Simulation summary

1. aqueous etching reaction in which HF acts with H$_{3}$PO$_{4}$ to split the Si–N bond of Si(NH$_{2}$)$_{2}$(OH)-NHSiH$_{3}$ (a model cluster for Si3N4), 3 further explicit waters, etchant at 1 mol/L, its parts already together, an alternative to the lowest path found, associative path: LC-ωPBE-D3(BJ)/SMD//B3LYP-D4 (remark: this method missed its lab check; ωB97M-V's Si-N barriers are far below those from measured etch rates) Δ‡G at 25 °C (greatest increase from the reactants or any preceding local minimum) 74.7 kJ/mol
2. oxidation of the Ge–Si bond in the SiGe cluster model GeH$_{2}$(SiH$_{3}$)-SiH$_{3}$ by HO$_{2}$⁻ in water, 6 further explicit waters, etchant at 1 mol/L, multistep oxidation: r²SCAN-D4/SMD//B3LYP-D4 (remark: this method missed its lab check; ωB97M-V's barriers for Ge and SiGe are far above those from measured etch rates) Δ‡G at 25 °C (greatest increase from the reactants or any preceding local minimum) 34.8 kJ/mol, base-10 logarithm of the per-bond Eyring rate in s⁻¹ at 25 °C and an etchant concentration of 1 mol L⁻¹ 6.7
3. water-induced Ge–Si bond scission in aqueous GeH(SiH$_{3}$)(OH)-SiH$_{3}$ (a molecular model of SiGe), 3 further explicit waters, in pure water, direct path with no adduct: ωB97M-V/SMD//B3LYP-D4 (remark: this method missed its lab check; ωB97M-V's barriers for Ge and SiGe are far above those from measured etch rates) Δ‡G at 25 °C (greatest increase from the reactants or any preceding local minimum) 166.6 kJ/mol, common logarithm of the transition-state theory (TST) rate per bond per second in pure water at 25 °C -16.4
4. water-induced Ge–Ge bond scission in the Ge(GeH$_{3}$)$_{3}$-GeH$_{3}$ cluster model of germanium in aqueous solution, 3 further explicit waters, in pure water, direct path with no adduct: PBE0-D3(BJ)/SMD//B3LYP-D4 (remark: this method missed its lab check; rough, as its top isn't a saddle; ωB97M-V's barriers for Ge and SiGe are far above those from measured etch rates) Δ‡G at 25 °C (greatest increase from the reactants or any preceding local minimum) 187.8 kJ/mol, common logarithm of the transition-state theory (TST) rate per bond per second in pure water at 25 °C -20.1
5. water-induced Ge–Ge bond scission in the Ge(GeH$_{3}$)F$_{2}$-GeH$_{3}$ cluster model of germanium in aqueous solution, 3 further explicit waters, in pure water, direct path with no adduct: LC-ωPBE-D3(BJ)/SMD//B3LYP-D4 (remark: this method missed its lab check; ωB97M-V's barriers for Ge and SiGe are far above those from measured etch rates) Δ‡G at 25 °C (greatest increase from the reactants or any preceding local minimum) 158.7 kJ/mol, common logarithm of the transition-state theory (TST) rate per bond per second in pure water at 25 °C -15.0
6. Si nitride Si-N bond cleavage by HF$_{2}$⁻ (Si(NH$_{2}$)$_{2}$(OH)-NH$_{2}$ cluster, aqueous phase), 3 further explicit waters, etchant at 1 mol/L, an alternative to the lowest path found, associative path: ωB97M-V/SMD//B3LYP-D4 (remark: this method missed its lab check; ωB97M-V's Si-N barriers are far below those from measured etch rates) Δ‡G at 25 °C (greatest increase from the reactants or any preceding local minimum) 35.4 kJ/mol
7. the aqueous cleavage of the Si-O bond of SiF3-OH by acid hydrolysis with H3O⁺, 3 further explicit waters, etchant at 1 mol/L, associative path: DLPNO-CCSD(T)/CBS//B3LYP-D4 plus ωB97M-V/SMD solvation (remark: this method missed its lab check; probably too high, as the hydronium must stay beside the bond) Δ‡G at 25 °C (greatest increase from the reactants or any preceding local minimum) 82.4 kJ/mol, base-10 logarithm of the per-bond Eyring rate in s⁻¹ at 25 °C and an etchant concentration of 1 mol L⁻¹ -1.6
8. HBr-induced splitting of GeH$_{2}$(OH)-SGeH$_{3}$ (GeS$_{2}$ model cluster) at its Ge–S bond under aqueous conditions, 3 further explicit waters, etchant at 1 mol/L, its parts already together, direct path with no adduct: PBE0-D3(BJ)/SMD//B3LYP-D4 (remark: this method missed its lab check) Δ‡G at 25 °C (greatest increase from the reactants or any preceding local minimum) 66.6 kJ/mol, log10 of the Eyring rate constant per bond (s⁻¹) at 25 °C and 1 M preassociated etchant 1.1
9. aqueous-phase oxidation of InCl$_{2}$(H$_{2}$O)-AsH$_{2}$ (a model cluster for InAs) with H$_{2}$O$_{2}$ at the In-As bond, 3 further explicit waters, etchant at 1 mol/L, an alternative to the lowest path found, multistep oxidation: PBE0-D3(BJ)/SMD//B3LYP-D4 (remark: this method missed its lab check; rough, as a constrained structure stands in for a saddle; the metal has fewer neighbors than in many solids, so may react far more easily than its film; the metal may hold too few waters; ωB97M-V's barriers on metals are below measured ones) Δ‡G at 25 °C (greatest increase from the reactants or any preceding local minimum) 95.1 kJ/mol
10. OH⁻ attack in water that opens the Si(OH)$_{2}$O(SiH$_{2}$O) ring (a cluster mimicking strained SiO$_{2}$) at the Si–O bond of Si(OH)$_{2}$-O, 3 further explicit waters, etchant at 1 mol/L, an alternative to the lowest path found, associative path: DLPNO-CCSD(T)/CBS//B3LYP-D4 plus ωB97M-V/SMD solvation (remark: this method missed its lab check) Δ‡G at 25 °C (greatest increase from the reactants or any preceding local minimum) 47.1 kJ/mol
11. NH$_{3}$-induced splitting of Ti(OH)$_{3}$-OTi(OH)$_{3}$ (TiO$_{2}$ model cluster) at its Ti–O bond under aqueous conditions, 3 further explicit waters, etchant at 1 mol/L, an alternative to the lowest path found, a path on which the metal first binds the new group: ωB97M-V/SMD//B3LYP-D4 (remark: this method missed its lab check; the metal has fewer neighbors than in many solids, so may react far more easily than its film; the metal may hold too few waters; ωB97M-V's barriers on metals are below measured ones; forms with a further bridge, which can be much lower, were left out) Δ‡G at 25 °C (greatest increase from the reactants or any preceding local minimum) 55.4 kJ/mol
12. Si nitride Si-N bond cleavage by HF$_{2}$⁻ (Si(OH)$_{2}$F-NHSiH$_{3}$ cluster, aqueous phase), 3 further explicit waters, etchant at 1 mol/L, associative path: DLPNO-CCSD(T)/CBS//B3LYP-D4 plus ωB97M-V/SMD solvation (remark: this method missed its lab check; ωB97M-V's Si-N barriers are far below those from measured etch rates) Δ‡G at 25 °C (greatest increase from the reactants or any preceding local minimum) 47.3 kJ/mol, base-10 logarithm of the per-bond Eyring rate in s⁻¹ at 25 °C and an etchant concentration of 1 mol L⁻¹ 4.5
13. the aqueous cleavage of the Si-Si bond of Si(SiH3)2(OH)-SiH3 (a cluster model of silicon) by HF, 2 further explicit waters, etchant at 1 mol/L, associative path: ωB97M-V/C-PCM//B3LYP-D4 (remark: this method missed its lab check) Δ‡G at 25 °C (greatest increase from the reactants or any preceding local minimum) 120.6 kJ/mol, base-10 logarithm of the per-bond Eyring rate in s⁻¹ at 25 °C and an etchant concentration of 1 mol L⁻¹ -8.3
14. H$_{3}$PO$_{4}$-induced splitting of Zr(OH)$_{3}$-OZr(OH)$_{3}$ (ZrO$_{2}$ model cluster) at its Zr–O bond under aqueous conditions, 3 further explicit waters, etchant at 1 mol/L, a path on which the metal first binds the new group: LC-ωPBE-D3(BJ)/SMD//B3LYP-D4 (remark: this method missed its lab check; the metal has fewer neighbors than in many solids, so may react far more easily than its film; the metal may hold too few waters; ωB97M-V's barriers on metals are below measured ones; forms with a further bridge, which can be much lower, were left out) Δ‡G at 25 °C (greatest increase from the reactants or any preceding local minimum) 68.6 kJ/mol, base-10 logarithm of the per-bond Eyring rate in s⁻¹ at 25 °C and an etchant concentration of 1 mol L⁻¹ 0.8
15. Hf(OH)$_{3}$–OHf(OH)$_{3}$ + H$_{3}$O⁺(aq) (Hf–O acid hydrolysis, HfO$_{2}$ cluster model), 3 further explicit waters, etchant at 1 mol/L, hydrolysis: LC-ωPBE-D3(BJ)/SMD//B3LYP-D4 (remark: this method missed its lab check; the metal has fewer neighbors than in many solids, so may react far more easily than its film; the metal may hold too few waters; ωB97M-V's barriers on metals are below measured ones; forms with a further bridge, which can be much lower, were left out) Δ‡G at 25 °C (greatest increase from the reactants or any preceding local minimum) 67.6 kJ/mol, base-10 logarithm of the per-bond Eyring rate in s⁻¹ at 25 °C and an etchant concentration of 1 mol L⁻¹ 0.9
16. Ge–Ge bond scission by HF$_{2}$⁻ in water for the germanium model cluster GeF$_{3}$–GeH$_{3}$, 3 further explicit waters, etchant at 1 mol/L, associative path: PBE0-D3(BJ)/SMD//B3LYP-D4 (remark: this method missed its lab check; B3LYP-D4 and ωB97M-V disagree, so the saddle may be misplaced; ωB97M-V's barriers for Ge and SiGe are far above those from measured etch rates) Δ‡G at 25 °C (greatest increase from the reactants or any preceding local minimum) 134.0 kJ/mol, base-10 logarithm of the per-bond Eyring rate in s⁻¹ at 25 °C and an etchant concentration of 1 mol L⁻¹ -10.7
17. the aqueous cleavage of the Si-O bond of Si(OH)3-OB(OH)3⁻ (a cluster model of borosilicate glass) by HF2⁻, 3 further explicit waters, etchant at 1 mol/L, an alternative to the lowest path found, associative path: PBE0-D3(BJ)/SMD//B3LYP-D4 (remark: this method missed its lab check; continuum solvation is poor at so high a charge) Δ‡G at 25 °C (greatest increase from the reactants or any preceding local minimum) 66.1 kJ/mol
18. F⁻-induced Si–N bond scission in Si(NH$_{2}$)$_{2}$F-NHSiH$_{3}$ (a cluster representing silicon nitride) in water, 1 further explicit water, etchant at 1 mol/L, associative path: PBE0-D3(BJ)/SMD//B3LYP-D4 (remark: this method missed its lab check; with so few waters the separated reactants lie too high, so the etchant seems too reactive; ωB97M-V's Si-N barriers are far below those from measured etch rates) Δ‡G at 25 °C (greatest increase from the reactants or any preceding local minimum) 86.3 kJ/mol, base-10 logarithm of the per-bond Eyring rate in s⁻¹ at 25 °C and an etchant concentration of 1 mol L⁻¹ -2.3
19. the aqueous cleavage of the Ti-N bond of Ti(OOH)(OH)2-NHTi(OH)3 (a cluster model of titanium nitride in peroxide) by H2O2 (keeping its O-O bond), 3 further explicit waters, etchant at 1 mol/L, a path on which the metal first binds the new group: ωB97M-V/C-PCM//B3LYP-D4 (remark: this method missed its lab check; the metal has fewer neighbors than in many solids, so may react far more easily than its film; the metal may hold too few waters; ωB97M-V's barriers on metals are below measured ones; forms with a further bridge, which can be much lower, were left out) Δ‡G at 25 °C (greatest increase from the reactants or any preceding local minimum) 57.8 kJ/mol, base-10 logarithm of the per-bond Eyring rate in s⁻¹ at 25 °C and an etchant concentration of 1 mol L⁻¹ 2.7
20. water-induced Ge–Sn bond scission in aqueous Ge(OH)$_{3}$-SnH$_{3}$ (a molecular model of GeSn), 3 further explicit waters, in pure water, associative path: PBE0-D3(BJ)/SMD//B3LYP-D4 (remark: this method missed its lab check) Δ‡G at 25 °C (greatest increase from the reactants or any preceding local minimum) 126.8 kJ/mol, common logarithm of the transition-state theory (TST) rate per bond per second in pure water at 25 °C -9.4
21. HF$_{2}$⁻ attack on cluster-modeled low-k organosilicate (Si(OSiH$_{3}$)$_{2}$(OH)-CH$_{3}$) in water with Si-C bond rupture, 3 further explicit waters, etchant at 1 mol/L, an alternative to the lowest path found, associative path: PBE0-D3(BJ)/SMD//B3LYP-D4 (remark: this method missed its lab check) Δ‡G at 25 °C (greatest increase from the reactants or any preceding local minimum) 167.7 kJ/mol
22. aqueous reaction between HF and Si(OH)$_{3}$-CH$_{2}$CH$_{2}$SiH$_{3}$ (a cluster analogue of SiC or SiCO) that breaks the Si–C linkage, 3 further explicit waters, etchant at 1 mol/L, an alternative to the lowest path found, associative path: ωB97M-V/C-PCM//B3LYP-D4 (remark: this method missed its lab check) Δ‡G at 25 °C (greatest increase from the reactants or any preceding local minimum) 174.3 kJ/mol
23. hydrolysis of the Si-H bond of Si(GeH$_{3}$)(SiH$_{3}$)(OH)-H (SiGe cluster model) in water, 3 further explicit waters, in pure water, direct path with no adduct: ωB97M-V/C-PCM//B3LYP-D4 (remark: this method missed its lab check) Δ‡G at 25 °C (greatest increase from the reactants or any preceding local minimum) 119.4 kJ/mol, common logarithm of the transition-state theory (TST) rate per bond per second in pure water at 25 °C -8.1
24. the aqueous cleavage of the Si-O bond of Si(OH)3-OAl(OH)2(H2O) (a cluster model of a silicate of Al) by HF, 3 further explicit waters, etchant at 1 mol/L, an alternative to the lowest path found, associative path: r²SCAN-D4/SMD//B3LYP-D4 (remark: this method missed its lab check; the metal has fewer neighbors than in many solids, so may react far more easily than its film; the metal may hold too few waters; forms with a further bridge, which can be much lower, were left out) Δ‡G at 25 °C (greatest increase from the reactants or any preceding local minimum) 63.7 kJ/mol
25. aqueous-phase hydrolysis of the Si-C linkage by H$_{3}$O⁺ in the SiF$_{3}$-CH$_{3}$ cluster representing a low-κ organosilicate dielectric, 4 further explicit waters, etchant at 1 mol/L, an alternative to the lowest path found, associative path: r²SCAN-D4/SMD//B3LYP-D4 (remark: this method missed its lab check; probably too high, as the hydronium must stay beside the bond) Δ‡G at 25 °C (greatest increase from the reactants or any preceding local minimum) 155.7 kJ/mol
26. aqueous-phase reaction of HCl with GeH(GeH$_{3}$)$_{2}$–OH (germanium cluster model) that breaks the Ge–O bond, 3 further explicit waters, etchant at 1 mol/L, its parts already together, an alternative to the lowest path found, associative path: ωB97M-V/C-PCM//B3LYP-D4 (remark: this method missed its lab check; rough, as a constrained structure stands in for a saddle) Δ‡G at 25 °C (greatest increase from the reactants or any preceding local minimum) 34.1 kJ/mol
27. acid-promoted hydrolysis of the Si–C linkage in Si(OH)$_{2}$F–CH$_{2}$SiH$_{3}$ (model compound for SiC or SiCO) with aqueous H$_{3}$O⁺, 3 further explicit waters, etchant at 1 mol/L, direct path with no adduct: DLPNO-CCSD(T)/CBS//B3LYP-D4 plus ωB97M-V/SMD solvation (remark: this method missed its lab check; probably too high, as the hydronium must stay beside the bond) Δ‡G at 25 °C (greatest increase from the reactants or any preceding local minimum) 178.1 kJ/mol, base-10 logarithm of the per-bond Eyring rate in s⁻¹ at 25 °C and an etchant concentration of 1 mol L⁻¹ -18.4
28. OH⁻-induced splitting of SiF$_{3}$-SnH$_{3}$ (SiGeSn model cluster) at its Si–Sn bond under aqueous conditions, 3 further explicit waters, etchant at 1 mol/L, associative path: LC-ωPBE-D3(BJ)/SMD//B3LYP-D4 (remark: this method missed its lab check; rough, as its top isn't a saddle) Δ‡G at 25 °C (greatest increase from the reactants or any preceding local minimum) 38.1 kJ/mol, base-10 logarithm of the per-bond Eyring rate in s⁻¹ at 25 °C and an etchant concentration of 1 mol L⁻¹ 6.1
29. HF$_{2}$⁻-induced rupture of the Si–O linkage of Si(OH)$_{3}$-OH in aqueous medium, 3 further explicit waters, etchant at 1 mol/L, associative path: r²SCAN-D4/SMD//B3LYP-D4 (remark: this method missed its lab check) Δ‡G at 25 °C (greatest increase from the reactants or any preceding local minimum) 46.0 kJ/mol, base-10 logarithm of the per-bond Eyring rate in s⁻¹ at 25 °C and an etchant concentration of 1 mol L⁻¹ 4.7
30. aqueous cleavage of the Si-O bond of Si(OH)3-OSO2OH (a cluster model of SiO2 in sulfuric acid) by acid hydrolysis with H3O⁺, 3 further explicit waters, etchant at 1 mol/L, associative path: LC-ωPBE-D3(BJ)/SMD//B3LYP-D4 (remark: this method missed its lab check; probably too high, as the hydronium must stay beside the bond) Δ‡G at 25 °C (greatest increase from the reactants or any preceding local minimum) 33.2 kJ/mol, base-10 logarithm of the per-bond Eyring rate in s⁻¹ at 25 °C and an etchant concentration of 1 mol L⁻¹ 7.0
31. Si–O scission in Si(OH)$_{3}$-OH by HF(aq), 2 further explicit waters, etchant at 1 mol/L, associative path: ωB97M-V/C-PCM//B3LYP-D4 (remark: this method missed its lab check) Δ‡G at 25 °C (greatest increase from the reactants or any preceding local minimum) 77.1 kJ/mol, base-10 logarithm of the per-bond Eyring rate in s⁻¹ at 25 °C and an etchant concentration of 1 mol L⁻¹ -0.7
32. Si–Cl bond cleavage in SiCl$_{3}$-Cl by HF$_{2}$⁻ in aqueous solution, 3 further explicit waters, etchant at 1 mol/L, an alternative to the lowest path found, associative path: ωB97M-V/SMD//B3LYP-D4 (remark: this method missed its lab check) Δ‡G at 25 °C (greatest increase from the reactants or any preceding local minimum) 50.9 kJ/mol